compound, functional, minimum optical phonon frequency ω_min at the Γ point (imaginary modes negative) [1/cm]
tetradymite-type Sb2SeTe2, PBE+D3(BJ), 49.02